Calculated properties

At the CCSD(T)//ωB97X-D3(BJ) level, the isolated-molecule (gas-phase) reaction Al(CH3CH(CH3)O)(CH3)(NH2) + NH3 → Al(CH3CH(CH3)O)(NH2)2 + CH4 (remark: the same calculation in ωB97M-V missed its lab check on activation energies) shows a Δ‡H at 298 K (singlet PES, referenced to separated reactants) of 42.3 kJ mol⁻¹.

At the PBE0-D3(BJ)//ωB97X-D3(BJ) level, the gas-phase protolysis Ti(N(CH3)2)2Cl2 + HCl → Ti(N(CH3)2)Cl3 + HN(CH3)2 (remark: the same calculation in ωB97M-V missed its lab check on activation energies) shows a Δ‡H at 298 K (singlet PES, referenced to separated reactants) of -23.7 kJ mol⁻¹.

At the ωB97M-V//ωB97X-D3(BJ) level, the gas-phase ligand-exchange reaction TiF4 + GeH4 → TiHF3 + GeH3F (remark: not checked against measurements) shows a Δ‡H at 298 K (singlet PES, referenced to separated reactants) of 137.1 kJ mol⁻¹.

According to PBE0-D3(BJ)//ωB97X-D3(BJ), gas-phase oxidative addition of CH4 at Rh(hfac)(CO)2 to form RhH(hfac)(CH3)(CO)2 (hfac: hexafluoroacetylacetonate) (remark: the same calculation in ωB97M-V missed its lab check on activation energies) has a Δ‡H at 298 K (singlet PES, referenced to separated reactants) of 155.9 kJ mol⁻¹.

According to r2SCAN-D4//ωB97X-D3(BJ), the gas-phase ligand-exchange reaction RhCl3 + SiH(CH3)3 → RhHCl2 + SiCl(CH3)3 (remark: not checked against measurements; a ground state's spin is unsure) has a 298 K activation enthalpy for the triplet channel measured from the separated-reactant asymptote of -103.6 kJ mol⁻¹.

At the PBE0-D3(BJ)//ωB97X-D3(BJ) level, the gas-phase protolysis InCl2I + HI → InClI2 + HCl (remark: the same calculation in ωB97M-V missed its lab check on activation energies) shows a Δ‡H at 298 K (singlet PES, referenced to separated reactants) of -28.5 kJ mol⁻¹.

According to PW6B95-D3(BJ)//ωB97X-D3(BJ), the protonolysis reaction WBr5(g) + N2H4(g) → W(NH2NH)Br4(g) + HBr(g) (remark: the same calculation in ωB97M-V missed its lab check on activation energies; strong spin-orbit coupling is left out) has an enthalpy of activation at 298 K (doublet pathway, from separated reactants) of -20.7 kJ mol⁻¹.

According to PBE0-D3(BJ)//ωB97X-D3(BJ), the gas-phase oxidative addition Mo(EtCp)2 + HCl → MoH(EtCp)2Cl (remark: the same calculation in ωB97M-V missed its lab check on activation energies) has a 298 K activation enthalpy for the triplet channel measured from the separated-reactant asymptote of -9.5 kJ mol⁻¹.

According to r2SCAN-D4//ωB97X-D3(BJ), the CrO2Cl + CH3Cl abstraction channel of the gas-phase CrO2Cl2 + CH3 reaction (remark: the same calculation in ωB97M-V missed its lab check on activation energies; the saddle lies below the separated products) has an enthalpy of activation at 298 K (doublet pathway, from separated reactants) of -12.3 kJ mol⁻¹.

At the PBE0-D3(BJ)//ωB97X-D3(BJ) level, the protonolysis reaction WCl3F2(g) + HF(g) → WCl2F3(g) + HCl(g) (remark: the same calculation in ωB97M-V missed its lab check on activation energies; the saddle lies below the separated products; strong spin-orbit coupling is left out) shows an enthalpy of activation at 298 K (doublet pathway, from separated reactants) of -22.6 kJ mol⁻¹.

At the PBE0-D3(BJ)//ωB97X-D3(BJ) level, the gas-phase silylation reaction SnCl2 + SiHCl3 → Sn(SiCl3)Cl + HCl (remark: not checked against measurements; the saddle lies below the separated products) shows a Δ‡H at 298 K (singlet PES, referenced to separated reactants) of 111.3 kJ mol⁻¹.

At the r2SCAN-D4//ωB97X-D3(BJ) level, the gas-phase ligand exchange Sb(N(CH3)2)3 + Zn(C2H5)2 → Sb(N(CH3)2)2(C2H5) + Zn(N(CH3)2)(C2H5) (remark: not checked against measurements) shows a Δ‡H at 298 K (singlet PES, referenced to separated reactants) of 30.1 kJ mol⁻¹.

According to r2SCAN-D4//ωB97X-D3(BJ), the protonolysis reaction SiH2ClNH2(g) + NH3(g) → SiH2(NH2)2(g) + HCl(g) (remark: the same calculation in ωB97M-V missed its lab check on activation energies; the saddle lies below the separated products) has a Δ‡H at 298 K (singlet PES, referenced to separated reactants) of 27.1 kJ mol⁻¹.

According to r2SCAN-D4//ωB97X-D3(BJ), the gas-phase protolytic release of MeCpH from (MeCp)Rh(chd) by N2H4, leaving Rh(NH2NH)(chd) (MeCpH: 1-methylcyclopentadiene, chd: 1,3-cyclohexadiene) (remark: the same calculation in ωB97M-V missed its lab check on activation energies; the saddle lies below the separated products) has a Δ‡H at 298 K (singlet PES, referenced to separated reactants) of 114.9 kJ mol⁻¹.

At the PW6B95-D3(BJ)//ωB97X-D3(BJ) level, the gas-phase ligand-exchange reaction SnCl4 + SiH(CH3)3 → SnHCl3 + SiCl(CH3)3 (remark: not checked against measurements) shows a Δ‡H at 298 K (singlet PES, referenced to separated reactants) of 101.4 kJ mol⁻¹.

According to CCSD(T)//ωB97X-D3(BJ), the protonolysis reaction BBr2NH2(g) + NH3(g) → BBr(NH2)2(g) + HBr(g) (remark: the same calculation in ωB97M-V missed its lab check on activation energies; its basis overbinds saddles with such heavy atoms, so the barrier is probably too low) has a Δ‡H at 298 K (singlet PES, referenced to separated reactants) of 19.1 kJ mol⁻¹.

At the PW6B95-D3(BJ)//ωB97X-D3(BJ) level, the protonolysis reaction RuF5(g) + CH3CH2OH(g) → Ru(CH3CH2O)F4(g) + HF(g) (remark: the same calculation in ωB97M-V missed its lab check on activation energies; the saddle lies below the separated products) shows a quartet-path enthalpy barrier at 298 K measured from the separated reactants of -89.5 kJ mol⁻¹.

According to CCSD(T)//ωB97X-D3(BJ), the gas-phase ligand-exchange reaction WH(O)2Cl + SiH4 → WH2(O)2 + SiH3Cl (remark: not checked against measurements; its basis overbinds saddles with such heavy atoms, so the barrier is probably too low) has a Δ‡H at 298 K (singlet PES, referenced to separated reactants) of 99.0 kJ mol⁻¹.

At the r2SCAN-D4//ωB97X-D3(BJ) level, the gas-phase reaction of tetracarbonyl(cyclopentadienyl)tantalum with HCl to form TaCl(CO)4 and cyclopentadiene (remark: the same calculation in ωB97M-V missed its lab check on activation energies) shows a Δ‡H at 298 K (singlet PES, referenced to separated reactants) of 136.8 kJ mol⁻¹.

According to ωB97M-V//ωB97X-D3(BJ), the gas-phase ligand-exchange reaction InF3 + SiCl(CH3)3 → InClF2 + SiF(CH3)3 (remark: not checked against measurements) has a Δ‡H at 298 K (singlet PES, referenced to separated reactants) of -45.1 kJ mol⁻¹.

At the PW6B95-D3(BJ)//ωB97X-D3(BJ) level, the CoCl + SiCl4 abstraction channel of the gas-phase CoCl2 + SiCl3 reaction (remark: the same calculation in ωB97M-V missed its lab check on activation energies; the saddle lies below the separated products) shows a 298 K activation enthalpy for the triplet channel measured from the separated-reactant asymptote of -112.7 kJ mol⁻¹.

According to PW6B95-D3(BJ)//ωB97X-D3(BJ), the gas-phase protolysis Zr(N(CH3)2)4 + CH3OH → Zr(N(CH3)2)3(CH3O) + HN(CH3)2 (remark: the same calculation in ωB97M-V missed its lab check on activation energies) has a Δ‡H at 298 K (singlet PES, referenced to separated reactants) of -35.1 kJ mol⁻¹.

According to PW6B95-D3(BJ)//ωB97X-D3(BJ), the gas-phase ligand-exchange reaction SiHCl(CH3)2 + AlH3 → SiH2ClCH3 + AlH2(CH3) (remark: not checked against measurements) has a Δ‡H at 298 K (singlet PES, referenced to separated reactants) of 68.5 kJ mol⁻¹.

According to PW6B95-D3(BJ)//ωB97X-D3(BJ), the gas-phase protolysis SiHCl3 + CH3CH2OH → SiHCl2OCH2CH3 + HCl (remark: the same calculation in ωB97M-V missed its lab check on activation energies; part of the path wasn't followed, so the barrier may be higher) has a Δ‡H at 298 K (singlet PES, referenced to separated reactants) of 41.4 kJ mol⁻¹.

At the r2SCAN-D4//ωB97X-D3(BJ) level, the gas-phase protolysis Rh(CH2CHCH2)3 + PH3 → Rh(CH2CHCH2)2(PH2) + CH3CHCH2 (remark: the same calculation in ωB97M-V missed its lab check on activation energies) shows a Δ‡H at 298 K (singlet PES, referenced to separated reactants) of 13.6 kJ mol⁻¹.

According to PW6B95-D3(BJ)//ωB97X-D3(BJ), the gas-phase protolysis Ga(CH3)I2 + HI → GaI3 + CH4 (remark: the same calculation in ωB97M-V missed its lab check on activation energies) has a Δ‡H at 298 K (singlet PES, referenced to separated reactants) of 47.9 kJ mol⁻¹.

At the CCSD(T)//ωB97X-D3(BJ) level, the gas-phase reaction of (η5-C5H5)In with N2H4 to form In(NH2NH) and C5H6 (remark: the same calculation in ωB97M-V missed its lab check on activation energies; the saddle lies below the separated products; its basis overbinds saddles with such heavy atoms, so the barrier is probably too low) shows a Δ‡H at 298 K (singlet PES, referenced to separated reactants) of 108.1 kJ mol⁻¹.

According to r2SCAN-D4//ωB97X-D3(BJ) (ωB97X-V for some structures), the gas-phase ligand exchange MoOCl4 + Al(N(CH3)2)3 → MoO(N(CH3)2)Cl3 + Al(N(CH3)2)2Cl (remark: not checked against measurements) has a Δ‡H at 298 K (singlet PES, referenced to separated reactants) of -99.2 kJ mol⁻¹.

According to r2SCAN-D4//ωB97X-D3(BJ), the conversion of Ir(acac)(CO)2 to IrH(acac)Br(CO)2 by vapor-phase oxidative addition of HBr (acac: acetylacetonate) (remark: the same calculation in ωB97M-V missed its lab check on activation energies) has a Δ‡H at 298 K (singlet PES, referenced to separated reactants) of 26.4 kJ mol⁻¹.

At the r2SCAN-D4//ωB97X-D3(BJ) level, the gas-phase protolysis MoH(NH2)Cp2 + NH3 → Mo(NH2)2Cp2 + H2 (remark: the same calculation in ωB97M-V missed its lab check on activation energies) shows a Δ‡H at 298 K (singlet PES, referenced to separated reactants) of 158.8 kJ mol⁻¹.

At the r2SCAN-D4//ωB97X-D3(BJ) level, the protonolysis reaction ReCl5 + (CH3)2NNH2 → Re(CH3N(CH3)NH)Cl4 + HCl in the gas phase (remark: the same calculation in ωB97M-V missed its lab check on activation energies; strong spin-orbit coupling is left out) shows a 298 K activation enthalpy for the triplet channel measured from the separated-reactant asymptote of -71.6 kJ mol⁻¹.

According to CCSD(T)//ωB97X-D3(BJ), the protonolysis reaction Al(CH3O)(CH3)2(g) + CH3OH(g) → Al(CH3O)2(CH3)(g) + CH4(g) (remark: the same calculation in ωB97M-V missed its lab check on activation energies) has a Δ‡H at 298 K (singlet PES, referenced to separated reactants) of -12.6 kJ mol⁻¹.